DFT results

compound & space group & case & method & result \\
\hline
Y2IrGe & - & (010) surface slab, ≈8-Å-thick layer with the outermost Ir substituted by Ni, indices in the ordered crystal's lattice basis & DFT-PBEsol & DOS within ~0.2 eV of E_F 0.664 states/eV per atom \\
Ti2RuAu & P4/mmm & (110)-oriented surface, 6.4 Å thin film & DFT-HSE06 & DOS within ~0.2 eV of E_F 0.592 states/eV per atom \\
Fe3Co3Ni & R3m & (11-20) surface, 4.9 Å film & DFT-r2SCAN & DOS within ~0.2 eV of E_F 0.746 states/eV per atom; electron spin polarization in an energy window around E_F -59.14 %; max. atomic spin moment m_s 3.229 μ_B \\
Ti2Pd5 & C2/c & (001)-oriented surface, 3.5 Å thin film & DFT-r2SCAN & DOS within ~0.2 eV of E_F 0.742 states/eV per atom \\